DFT results

r²SCAN+U predicts that triclinic Li2Mn3O7 in P-1, #2 (remark: the magnetic order is undecided) has a largest atomic moment of 2.60 μB, a magnetisation of 0.89 T and a lead of parallel spins over the best other order of 0.0 meV per magnetic atom.
r²SCAN+rVV10 predicts that hexagonal AcN in P6_3mc, #186 has a net moment of 0.00 μB/atom.